Q: What does GGA-PBE give for L10 AuNi (antiferromagnetic order between adjacent (001) planes) (remark: doubtful)?
A: The electronic density of states near the Fermi level (within about 0.4 eV) is 1.130 states/eV per atom, the highest spin moment of any atom is 0.000 Bohr magnetons and the spin polarization near the Fermi level is -36.62 %.